Calculated properties

gas-phase reaction Ru(cyclo[CHCHCHCHN])(EtCp) + SiH(NH2)3 → RuH(EtCp) + Si(NH2)3(cyclo[NCHCHCHCH]), second reactant: a molecular model of a hydride on nitride; surface modeled: silicon nitride by transition-state theory with Eckart tunneling on r²SCAN-D4//ωB97X-D3(BJ) (remark: not checked against measurements; in ωB97M-V at 300 °C it's limited by the products' separation, so only an upper bound; another of the model's groups binds in the highest saddle, which may lie too low) → log10(k∞/cm³ molecule⁻¹ s⁻¹) at 100 °C -34.4, log10(k∞/cm³ molecule⁻¹ s⁻¹) at 200 °C -28.8, log10(k∞/cm³ molecule⁻¹ s⁻¹) at 300 °C -25.2, log10(k∞/cm³ molecule⁻¹ s⁻¹) at 400 °C -22.7
the gas-phase protolysis Ga(CH3)3 + H2O2 → Ga(CH3)2(OOH) + CH4 by transition-state theory with Eckart tunneling on CCSD(T)//ωB97X-D3(BJ) (remark: the same calculation in ωB97M-V missed its lab check on rates; its basis overbinds saddles with such heavy atoms, so the barrier is probably too low) → log10(k∞/cm³ molecule⁻¹ s⁻¹) at 100 °C -18.8, log10(k∞/cm³ molecule⁻¹ s⁻¹) at 200 °C -17.8, log10(k∞/cm³ molecule⁻¹ s⁻¹) at 300 °C -17.1, log10(k∞/cm³ molecule⁻¹ s⁻¹) at 400 °C -16.5
ligand redistribution PtCl₂(CO)₂(g) + SiH(CH₃)₃(g) → PtHCl(CO)₂(g) + SiCl(CH₃)₃(g) by transition-state theory with Eckart tunneling on ωB97M-V//ωB97X-D3(BJ) (remark: not checked against measurements; a far lower saddle may exist) → log10(k∞/cm³ molecule⁻¹ s⁻¹) at 100 °C -26.6, log10(k∞/cm³ molecule⁻¹ s⁻¹) at 200 °C -24.1, log10(k∞/cm³ molecule⁻¹ s⁻¹) at 300 °C -22.4, log10(k∞/cm³ molecule⁻¹ s⁻¹) at 400 °C -21.3
gas-phase reaction CH3CH2SH + Si(NH2)4 → NH3 + Si(NH2)3(SCH2CH3), second reactant: a molecular model of an amino group; surface modeled: silicon nitride by transition-state theory with Eckart tunneling on r²SCAN-D4//ωB97X-D3(BJ) (remark: not checked against measurements; part of the path wasn't followed, so the barrier may be higher) → log10(k∞/cm³ molecule⁻¹ s⁻¹) at 100 °C -25.2, log10(k∞/cm³ molecule⁻¹ s⁻¹) at 200 °C -23.0, log10(k∞/cm³ molecule⁻¹ s⁻¹) at 300 °C -21.6, log10(k∞/cm³ molecule⁻¹ s⁻¹) at 400 °C -20.6
gas-phase reaction MoOF4 + Si(NH2)(OSiH3)3 → MoO(NH2)F3 + SiF(OSiH3)3, second reactant: a molecular model of an amino group on oxide; surface modeled: silicon oxynitride by transition-state theory with Eckart tunneling on PW6B95-D3(BJ)//ωB97X-D3(BJ) (remark: not checked against measurements; overstated, as the saddle lies below the reactants) → log10(k∞/cm³ molecule⁻¹ s⁻¹) at 100 °C -15.5, log10(k∞/cm³ molecule⁻¹ s⁻¹) at 200 °C -15.9, log10(k∞/cm³ molecule⁻¹ s⁻¹) at 300 °C -16.1, log10(k∞/cm³ molecule⁻¹ s⁻¹) at 400 °C -16.3
the gas-phase protolysis TaF5 + CH3CH(CH3)OH → Ta(CH3CH(CH3)O)F4 + HF by transition-state theory with Eckart tunneling on ωB97M-V//ωB97X-D3(BJ) (remark: this method missed its lab check on rates; overstated, as the saddle lies below the reactants) → log10(k∞/cm³ molecule⁻¹ s⁻¹) at 100 °C -12.9, log10(k∞/cm³ molecule⁻¹ s⁻¹) at 200 °C -13.4, log10(k∞/cm³ molecule⁻¹ s⁻¹) at 300 °C -13.7, log10(k∞/cm³ molecule⁻¹ s⁻¹) at 400 °C -13.9
gas-phase reaction MoCl5 + cyclo[NHSiH2NHSiH2] → Mo(NHSiH2NHSiH2Cl)Cl4, second reactant: a molecular model of a silazane ring of two Si; surface modeled: silicon nitride by transition-state theory with Eckart tunneling on PBE0-D3(BJ)//ωB97X-D3(BJ) (remark: not checked against measurements; a structure keeps a stray imaginary mode; overstated, as the saddle lies below the reactants) → log10(k∞/cm³ molecule⁻¹ s⁻¹) at 100 °C -9.6, log10(k∞/cm³ molecule⁻¹ s⁻¹) at 200 °C -10.2, log10(k∞/cm³ molecule⁻¹ s⁻¹) at 300 °C -11.1, log10(k∞/cm³ molecule⁻¹ s⁻¹) at 400 °C -11.8
gas-phase reaction HCl + Si(OSiH3)3 → H + SiCl(OSiH3)3, second reactant: a molecular model of an E′ centre, which is a threefold Si with an unpaired electron; surface modeled: silica by transition-state theory with Eckart tunneling on r²SCAN-D4//ωB97X-D3(BJ) (remark: not checked against measurements) → log10(k∞/cm³ molecule⁻¹ s⁻¹) at 100 °C -16.2, log10(k∞/cm³ molecule⁻¹ s⁻¹) at 200 °C -15.6, log10(k∞/cm³ molecule⁻¹ s⁻¹) at 300 °C -15.1, log10(k∞/cm³ molecule⁻¹ s⁻¹) at 400 °C -14.7